DFT results

PET-MAD-S 1.6 (machine-learned potential) predicts that tetragonal Na2AgPO4 (space group I-42m) has a C44 of 26.18 GPa, a Voigt-Reuss-Hill Poisson ratio ν_VRH of 0.356, a v_L (polycrystal) of 5.085 km/s, a speed of sound (shear waves, polycrystal) of 2.406 km/s and a Debye temperature derived from elastic moduli of 337.6 K.